{"compound": "TiB2", "space_group": "#191", "system": "Fe dissolved, chemical potentials bounded by the elemental phases or spontaneous vacancy formation, competing compounds not considered", "method": "PBEsol on r²SCAN geometries", "remark": "the same calculation in r2SCAN missed its lab check; may not be converged with the cell's size; this route is in doubt", "Q (V_Ti mechanism, equilibrium, Ti-rich, from the most stable site) [eV]": 11.43, "activation energy for Ti-vacancy-mediated diffusion at equilibrium under B-rich conditions, referenced to the most stable site [eV]": 7.44}
{"compound": "AlI3 on θ-CuAl2(101), Al/Cu termination", "method": "detailed balance with unit sticking on RPBE//rev-vdW-DF2", "remark": "the same calculation in rev-vdW-DF2 missed its lab check on binding energies", "log10 of the rate constant for desorption in s⁻¹ at 200 °C": 7.9, "log10 of the rate constant for desorption in s⁻¹ at 300 °C": 9.4, "log10 of the rate constant for desorption in s⁻¹ at 400 °C": 10.4}
{"compound": "single interstitial Pd atom in a-W50Si20N30", "system": "optimized from starting points in the largest free-volume pockets, avg. over sites", "method": "RPBE on r²SCAN geometries", "remark": "the same calculation in r2SCAN missed its lab check; a learned potential made the glass; other atoms move most in some hops; single hops understate the barrier to diffusion", "minimum single-hop barrier [eV]": 1.37, "solution energy at the saddle point of the lowest-barrier hop, relative to bulk Pd [eV]": 1.49}
{"compound": "clean TiN(100)", "system": "surface Ti atom (bonded to H and 5 N; 0.1 Å below the adsorbate-free surface's top heavy atom; one of 2 alike) beside intact adsorbed SiH3Cl, areal coverage of 0.86 per square nanometer", "method": "RPBE ΔSCF on r²SCAN+rVV10 geometries", "remark": "its lab check passed, but had no case like this; its calibration, in a metal, may not carry over; at best metastable, as a reacted form is lower", "EB(Ti 2p3/2) (EF = 0, calibrated to one experimental line) [eV]": 454.73}
{"compound": "amorphous InGaZnO4 with a surface OH density of 6.9 nm⁻²", "system": "band of the In-O stretch of O bonded to Al, Ga and In (mixed with the bend of OH bonded to Al and In; one mode per cell) at the reacting site before the step O-H* + O-AlMe2* → (O)2AlMe* + CH4 (earlier: AlMe3 monomer binds at O-H and loses Me as CH4), lateral cell size 1.2 nm²", "method": "r²SCAN+rVV10", "remark": "one small patch, and a learned potential made the glass; noisy force constants; less sure, as it couples to atoms that were held", "assigned motion's contribution to the vibrational band [%]": 19}
{"compound": "elementary step CH2NH* → CHNH* + H* on the Al/Cu-terminated η2-CuAl(001) surface, with cell axes ordered b < c < a", "method": "optB88-vdW//rev-vdW-DF2", "remark": "not checked against measurements", "reaction energy relative to isolated adsorbed species, without coadsorbate interactions [eV]": 0.43}
{"compound": "single Si atom adsorbed on Au(100)", "method": "transition-state theory on r²SCAN+rVV10", "remark": "this method missed its lab check on barriers", "k_hop per path along the easiest direction (T = 25 °C) [s⁻¹]": 5.5e-06, "k_hop per path along the easiest direction (T = 100 °C) [s⁻¹]": 0.022, "k_hop per path along the easiest direction (T = 250 °C) [s⁻¹]": 290, "k_hop per path along the easiest direction (T = 400 °C) [s⁻¹]": 55000}
{"compound": "alpha-Al2O3", "system": "nearest-neighbor Zn_{Al}–C_{O} pair, charge +2, spin 1/2, about C1 symmetry, nucleus: Al with 5 O at 1.84 to 1.99 Å and 1 C at 2.18 Å, 2.18 Å from the atom with the most spin", "method": "PBEsol on HSE06 geometries", "remark": "the isotropic part lacks core polarization", "a_iso(²⁷Al) [MHz]": 25.1, "²⁷Al dipolar hyperfine coupling b (A∥ = a_iso + 2b) [MHz]": 5.59}
{"compound": "CO2 adsorbed on Rh(211) precovered with 5.6 CO per nm²", "system": "1.07 nm² cell", "method": "RPBE//rev-vdW-DF2", "remark": "the same calculation in rev-vdW-DF2 missed its lab check on clean surfaces; it binds differently on the clean surface", "change in adsorption energy relative to the clean surface (positive = weaker binding) [eV]": -0.27}
{"compound": "W2N", "space_group": "I41/amd", "system": "free-standing 0.79 nm thick (001) film, 12 atomic layers, both faces W-terminated and cut 0.14 Å above the next N layer", "method": "RPBE on rescaled r²SCAN geometries", "remark": "not checked against measurements", "per-atom excess energy E_exc vs. bulk (0 K) [eV atom⁻¹]": 0.335, "effective surface energy γ_eff at 0 K (excess energy per nominal area) [J/m^2]": 1.71}
{"compound": "hydroxylated hexagonal La2O3(0001) at a coverage of 10.0 OH per nm²", "system": "band of the O-H stretch of hydrogen-bonded OH bonded to Hf and two La (one mode per cell) at the reacting site after the step O-H* + HfCl4 → O-HfCl3* + HCl, lateral cell size 1.2 nm²", "method": "r²SCAN+rVV10", "remark": "one of several forms of this termination; the product may have lower forms", "mean length of the bonds involved in the stretch [Å]": 0.972, "bond-projected interatomic force constant in Cartesian coordinates [eV/Å²]": 44.5, "H···O H-bond distance [Å]": 2.10}
{"compound": "pristine Cu(111) after an uptake of 6.1 F atoms nm⁻²", "system": "recoil ejection of Cu from the surface, θ = 0° kick along the outward normal to Cu, anchored by 9 Cu-Cu and 1 Cu-F bonds, 1.44 Å below the highest atom, 0.66 nm² cell, 0 K", "method": "RPBE on r²SCAN geometries", "remark": "the same calculation in r2SCAN missed its lab check on differences between elements' cohesive energies", "energy to remove a neutral Cu atom to infinity without relaxation [eV]": 3.20}
{"compound": "wurtzite AlN", "space_group": "#186", "system": "nearest-neighbor N_{i}–Zr_{Al} pair, charge +1, spin 1/2, about C1 symmetry, nucleus: N with 1 N at 1.34 Å, 1 Al at 1.79 Å and 1 Zr at 2.06 Å, part of the defect and with the most spin", "method": "HSE06", "p-projected spin magnetization within the atom's PAW sphere [electrons]": 0.385}
{"compound": "a-SiO2 surface, F surface density 4.1 nm⁻²", "system": "ligand transfer F* + SiCl3(CH3) → Cl* + SiFCl2(CH3), which hands Cl to a top Si atom (originally bonded to 3 O and 1 F), lateral cell area of 1.45 nm²", "method": "RPBE//r²SCAN+rVV10", "remark": "r2SCAN+rVV10 missed its lab check on barriers; one patch of a glass that a learned potential made; the surface is metastable, as it has a lower form", "activation barrier relative to the adsorbed state [eV]": 2.01, "energy of the transition state relative to the isolated reactants [eV]": 2.35, "barrier for the reverse step, starting from the adsorbed products [eV]": 0.71, "overall activation energy with desorption included, taken as the largest climb from any state to a later one [eV]": 2.35}
{"compound": "the reaction Ru(tmm)(CO)3* → Ru(tmm)(CO)2* + CO* on Ru(0001) precovered with 7.5 CO per nm²", "system": "1.59 nm² cell, tmm: trimethylenemethane", "method": "rev-vdW-DF2", "remark": "an earlier saddle may be higher", "r(Ru···C) of the scissile bond in the transition structure [Å]": 3.02, "imaginary frequency of the transition state (magnitude, rigid slab) [cm-1]": 123, "net adsorbate charge at the transition state from Bader analysis [e]": -0.58, "zero-point energy correction to the forward activation energy [eV]": -0.04}
{"compound": "diamond cubic Si", "space_group": "Fd-3m", "system": "Au on Si's site next to In on Si's site, charge +1, spin 1/2, about Cs symmetry, nucleus: Au with 3 Si at 2.40 to 2.43 Å and 1 In at 2.73 Å, part of the defect, 2.4 Å from the atom with the most spin", "method": "HSE06", "remark": "transition-metal guests' couplings missed their lab check", "¹⁹⁷Au isotropic hyperfine coupling constant [MHz]": -38.8, "¹⁹⁷Au anisotropic hyperfine coupling b (A∥ = a + 2b) [MHz]": 16.0}